## InMnGaCl$_{6}$ (space group P312, No. 149), FM ordering
hybrid DFT (HSE06) results
calculated band gap: 2.78 eV